With harmonic transition-state theory on rev-vdW-DF2, we obtain for SiH₂Cl₂* → SiH₂Cl* + Cl* on a NiSi(111) slab (Ni/Si-terminated) with a preadsorbed EtCp coverage of 1.9 nm⁻² (A = 1.54 nm²) (remark: this method missed its lab check on clean surfaces' barriers; any barrier to entering the layer is left out; only an estimate, as no saddle converged) a log₁₀ of the reaction probability per gas-surface collision at 300 °C, without blocking by the layer of -0.5. Calculations on the reaction Ni(CH2CHCH2)(Cp)* → Ni(CH2CHCH2)* + (Cp)* on Ni-terminated δ-Ni2Si(100) (axes b < a < c) precovered with 22.9 Ni per nm² (A = 1.05 nm²) with harmonic transition-state theory on r2SCAN+rVV10//rev-vdW-DF2 (remark: the same calculation in rev-vdW-DF2 missed its lab check on clean surfaces' barriers; may include the slab's own magnetism; the program warned about an electronic state; may be too fast, as any rise to the separated fragments isn't counted) yield a log10 of the reaction probability per incident gas molecule at 300 °C of 0.0. Calculations on the (CH₃)₂NNH₂* → N(CH₃)₂* + NH₂* step on acac-precovered Rh(111) (1.9 acac nm⁻²) (1.57 nm² cell, acac: acetylacetonate) with harmonic transition-state theory on r2SCAN+rVV10//rev-vdW-DF2 (remark: the same calculation in rev-vdW-DF2 missed its lab check on clean surfaces' barriers; any barrier to entering the layer is left out; the slab's lower magnetic state isn't used; may be too fast, as any rise to the separated fragments isn't counted) yield a log₁₀ of the reaction probability per gas-surface collision at 300 °C, without blocking by the layer of 0.0. Calculations on the reaction Ru(acac)2(CO)2* → Ru(CH3C(O)CC(CH3)O)(acac)(CO)2* + H* on Al-terminated RuAl(100) precovered with 22.3 Ru per nm² (1.61 nm² cell, acac: acetylacetonate) with harmonic transition-state theory on r2SCAN+rVV10//rev-vdW-DF2 (remark: the same calculation in rev-vdW-DF2 missed its lab check on clean surfaces' barriers; the program warned about an electronic state; the search may have missed a lower arrangement of the layer; may be too fast, as any rise to the separated fragments isn't counted) yield a log10 of the reaction probability per incident gas molecule at 300 °C of 0.0. With harmonic transition-state theory on rev-vdW-DF2, we obtain for the reaction (CH3)2NNH2* → N(CH3)2* + NH2* on Ir(111) precovered with 1.9 (MeCp) per nm² (A = 1.61 nm²) (remark: this method missed its lab check on clean surfaces' barriers; any barrier to entering the layer is left out; may be too fast, as any rise to the separated fragments isn't counted) a log₁₀ of the reaction probability per gas-surface collision at 300 °C, without blocking by the layer of 0.0. Calculations on the reaction Mo(C6H6)2* → Mo(cyclo[CCHCHCHCHCH])(C6H6)* + H* on Mo(321) precovered with 1.2 C6H6 per nm² (1.67 nm² cell) with harmonic transition-state theory on rev-vdW-DF2 (remark: this method missed its lab check on clean surfaces' barriers; DFT didn't follow the whole path; may be too fast, as any rise to the separated fragments isn't counted) yield a log₁₀ of the reaction probability per gas-surface collision at 300 °C, without blocking by the layer of 0.0. Calculations on NH₃* → NH₂* + H* on Ru(10-15) at a DMPD precoverage of 1.2 nm⁻² (1.69 nm² cell, dmpd: 2,4-dimethylpentadienyl) with harmonic transition-state theory on optB88-vdW//rev-vdW-DF2 (remark: the same calculation in rev-vdW-DF2 missed its lab check on clean surfaces' barriers; any barrier to entering the layer is left out) yield a log₁₀ of the reaction probability per gas-surface collision at 300 °C, without blocking by the layer of -0.3. Calculations on the dissociation of adsorbed Co(CH₂CHCH₂)(CO)₃ into adsorbed Co(CH₂CHCH)(CO)₃ and H on Co/Si-terminated CoSi(100) with 20.5 preadsorbed Co atoms per nm² (A = 1.56 nm²) with harmonic transition-state theory on rev-vdW-DF2 (remark: this method missed its lab check on clean surfaces' barriers; DFT didn't follow the whole path; may be too fast, as any rise to the separated fragments isn't counted) yield a log10 of the reaction probability per incident gas molecule at 300 °C of 0.0. With harmonic transition-state theory on RPBE//rev-vdW-DF2, we obtain for the reaction SiHCl3* → SiHCl2* + Cl* on Si-terminated tetragonal WSi2(112) precovered with 14.5 F per nm² (1.24 nm² cell) (remark: the layer has a lower arrangement that the search missed; the surface itself rearranges; counts from the reactant's rearranged layer; the top may be too high, as its layer is in a higher form than the reactant's; may include a further rebuilding of the surface; only an estimate, as no saddle converged) a log₁₀ of the reaction probability per gas-surface collision at 300 °C, without blocking by the layer of -29.2. Calculations on the reaction TiCpCl3* → Ti(cyclo[CCHCHCHCH])Cl3* + H* on Al-terminated Al3Ti(110) precovered with 7.1 CH3 per nm² (1.4 nm² cell) with harmonic transition-state theory on RPBE//rev-vdW-DF2 (remark: the layer has a lower arrangement that the search missed; the search may have missed a lower arrangement of the layer; the layer is metastable; may be too fast, as any rise to the separated fragments isn't counted) yield a log₁₀ of the reaction probability per gas-surface collision at 300 °C, without blocking by the layer of -39.4. With harmonic transition-state theory on optB88-vdW//rev-vdW-DF2, we obtain for Al(CH₃)₂Cl* ⟶ Al(CH₃)Cl* + CH₃* on Al/Ni-terminated NiAl(110) with a prior CH₃ areal density of 7.5 per nm² (A = 0.94 nm²) (remark: the same calculation in rev-vdW-DF2 missed its lab check on clean surfaces' barriers; the layer has a lower arrangement that the search missed; the barrier may be far too high, as the path may not begin at the reactant's lowest pose; the saddle has no imaginary mode on a rigid slab; the layer rearranges into a higher form than its reference, and a lower one may exist; may be too fast, as any rise to the separated fragments isn't counted) a log₁₀ of the reaction probability per gas-surface collision at 300 °C, without blocking by the layer of -12.3. Calculations on the elementary step SiH₃N(CH₃)₂* → SiH₂N(CH₃)₂* + H* on the F-precovered (5.1 per nm²) Si-terminated IrSi(011) surface, axes b < a < c (A = 1.57 nm²) with harmonic transition-state theory on RPBE//rev-vdW-DF2 (remark: any barrier to entering the layer is left out; only an estimate, as no saddle converged; may be too fast, as any rise to the separated fragments isn't counted) yield a log₁₀ of the reaction probability per gas-surface collision at 300 °C, without blocking by the layer of -6.2. With harmonic transition-state theory on RPBE//rev-vdW-DF2, we obtain for the elementary step SiCl₄* → SiCl₃* + Cl* on C54-phase TiSi₂(111) (Si termination) with Cl pre-adsorbed at 10.3 per nm² (A = 1.36 nm²) (remark: the layer has a lower arrangement that the search missed; the barrier may be too high, as the path starts above the reactants' lowest state; the surface itself rearranges; counts from the reactant's rearranged layer; the top may be too high, as its layer is in a higher form than the reactant's; may include a further rebuilding of the surface; the barrier may be too low, as DFT didn't follow the whole path; may be too fast, as any rise to the separated fragments isn't counted) a log₁₀ of the reaction probability per gas-surface collision at 300 °C, without blocking by the layer of -28.6. With harmonic transition-state theory on RPBE//rev-vdW-DF2, we obtain for the reaction Co(CO)4* → Co(CO)3* + CO* on Si-terminated CoSi2(111) precovered with 5.4 I per nm² (1.12 nm² cell) (remark: the barrier may be too high, as the path starts above the reactants' lowest state; may be too fast, as any rise to the separated fragments isn't counted) a log₁₀ of the reaction probability per gas-surface collision at 300 °C, without blocking by the layer of -21.3. Calculations on the reaction Sc(Me-amd)Cp2* → ScCp2* + Me-amd* on Al/Sc-terminated Al3Sc(111) precovered with 10.3 Sc per nm² (2.03 nm² cell, Me-amd: N,N'-dimethylacetamidinate) with harmonic transition-state theory on RPBE//rev-vdW-DF2 (remark: the barrier may be far too high, as the path may not begin at the reactant's lowest pose; may be too fast, as any rise to the separated fragments isn't counted) yield a log10 of the reaction probability per incident gas molecule at 300 °C of -7.2.